First-principles data

* amorphous SiO2 with 4.1 Si-CH3 per nm², one impact of a neutral 25 eV H atom, incident along the normal, on a line that passes 0.98 Å from H 1.2 Å above the top and 1.54 Å from H 1.4 Å above the top, slab at 0 K: r²SCAN molecular dynamics (remark: the error in the total energy is over a tenth of the energy lost; the slab is thin for this impact; one trajectory, not a mean; a learned potential made the glass) kinetic energy of the remaining atoms at the end of the simulation (84 fs) 0.21 eV, change in potential energy ΔU at the end of the trajectory, t = 84 fs 0.15 eV, energy dissipated by the damping representing the surrounding solid by the end of the 84 fs run 0.98 eV
* bare TiN(100), one impact of a neutral 25 eV Kr atom, incident along the normal, on a line that passes 1.08 Å from N at the top and 1.12 Å from Ti 0.2 Å below the top, slab at 0 K: r²SCAN molecular dynamics (remark: one trajectory, not a mean) kinetic energy of the remaining atoms at the end of the simulation (289 fs) 5.14 eV, change in potential energy ΔU at the end of the trajectory, t = 289 fs 6.18 eV, energy dissipated by the damping representing the surrounding solid by the end of the 289 fs run 5.59 eV
* initially bare Si(100), with buckled dimers (p(2×2)), after adding 13.5 F per nm², one impact of a neutral 50 eV Ar atom, incident at 55° from the normal, on a line that passes 1.98 Å from F 1.0 Å above the top and 0.81 Å from F 0.9 Å above the top, slab at 0 K: r²SCAN molecular dynamics (remark: the slab is thin for this impact; one trajectory, not a mean) kinetic energy of the remaining atoms at the end of the simulation (538 fs) 5.75 eV, change in potential energy ΔU at the end of the trajectory, t = 538 fs 15.15 eV, energy dissipated by the damping representing the surrounding solid by the end of the 538 fs run 20.07 eV
* bare amorphous InGaZnO4, one impact of a neutral 5 eV F atom, incident along the normal, aimed at a point 0.1 Å from the highest In atom, on a line that passes 1.69 Å from O at the top and 0.10 Å from In 1.2 Å below the top, slab at 0 K: r²SCAN molecular dynamics (remark: the total energy wasn't well conserved; one trajectory, not a mean; a learned potential made the glass) kinetic energy of the remaining atoms at the end of the simulation (182 fs) 1.86 eV, change in potential energy ΔU at the end of the trajectory, t = 182 fs 2.60 eV, energy dissipated by the damping representing the surrounding solid by the end of the 182 fs run 0.09 eV
* fluorinated monoclinic HfO2(-111), with 18.3 F per nm², one impact of a neutral 50 eV Kr atom, incident along the normal, on a line that passes 1.14 Å from F 1.0 Å above the top and 1.30 Å from Hf 0.5 Å below the top, slab at 0 K: r²SCAN molecular dynamics (remark: one trajectory, not a mean) kinetic energy of the remaining atoms at the end of the simulation (550 fs) 9.50 eV, change in potential energy ΔU at the end of the trajectory, t = 550 fs 14.34 eV, energy dissipated by the damping representing the surrounding solid by the end of the 550 fs run 23.62 eV